## beta-Si3N4, boron-boron pair (B_Si–B_Si), charge -1, spin 1/2, about Cs symmetry, nucleus: Si with 4 N at 1.73 to 1.81 Å, 1.81 Å from the atom with the most spin
DD-PBE0 on HSE06 geometries results
remark: the isotropic part lacks core polarization
²⁹Si isotropic hyperfine coupling constant: 34.4 MHz
anisotropic part b of the silicon-29 hyperfine interaction (where A∥ = a + 2b): -0.62 MHz

## an isolated pair of neutral N and W atoms, lowest electronic state found, classical scattering by the repulsive part of the potential, by centre-of-mass energy
scalar-relativistic MP2 results
remark: not checked against measurements; less sure, as one determinant describes the pair poorly
σm at 300 eV: 1.65 Å²
σm at 1000 eV: 0.854 Å²
σm at 3000 eV: 0.409 Å²

## lutetium-doped wurtzite AlN (16.7% of cation sites), (0001) film, biaxial strain ε = -2%, one Al40Lu8N48 quasirandom cell, no domain walls
r2SCAN results
remark: not checked against measurements
piezoelectric coefficient e33: 1.31 C m⁻²
piezoelectric coefficient e31: -0.73 C m⁻²
piezoelectric coefficient e15: -0.46 C m⁻²
piezoelectric modulus e31,f of a laterally clamped film: -1.21 C m⁻²

## monoclinic ZrO2 [P21/c], zirconium interstitial (Zr_i), charge state +1, total spin 1/2, approximate point group C1
r2SCAN on HSE06 geometries results
net unpaired spin on all oxygen atoms combined: 0.26 electrons
net unpaired spin on all zirconium atoms combined: 0.74 electrons

## interstitial molecular O2 in amorphous InGaZnO4 quenched at 3 K/ps, site beside a cavity, triplet O2 when q = 0, no metal–O bond at either end
HSE06 (relaxed in HSE06) results
remark: a learned potential made the glass; not checked against measurements, and a related check on crystals missed; one site in one model
transition level ε(-2/0) measured down from the CBM: 0.51 eV
transition level ε(-1/0) measured down from the CBM: 0.63 eV
transition level ε(-2/-1) measured down from the CBM: 0.38 eV

## reaction Br2 + InCl2(PH2)(H2O) → PH2Br + InBrCl2(H2O) in aqueous solution, 1 molar in pure water, molecules treated as undissociated, explicit solvent omitted
PBE0-D3(BJ)/SMD//B3LYP-D4 results
remark: checked against only a few measurements
ΔrG(25 °C): -172.2 kJ mol⁻¹

## the gas-phase dissociation CHF2CHF → CHF2CH + F, parent molecule: 1,2,2-trifluoroethyl radical
ωB97M-V//ωB97X-D3(BJ) results
remark: not checked against measurements
BDE at 0 K: 5.23 eV

## Mo(111) with adsorbed AlBr3
optB88-vdW//rev-vdW-DF2 results
remark: the same calculation in rev-vdW-DF2 missed its lab check; some starts fell apart, so it may be short-lived
adsorbate binding energy (negative = attractive): -4.10 eV
formation energy E_f with respect to solid aluminum and gaseous HBr and H2: -7.36 eV